r²SCAN+rVV10 run on ZnEt2 adsorbed on fluorinated anatase TiO2(101), with 5.2 terminal F and 5.2 bridging F per nm², undissociated, 0.86 molecules/nm² (remark: the gap nearly closes, so it's sensitive to the cell and method) finished: shortest bond from adsorbate Zn to surface F = 2.08 Å, largest adsorption-induced change in Zn-C bond length = 0.113 Å, largest Δd(C-C) on adsorption = -0.030 Å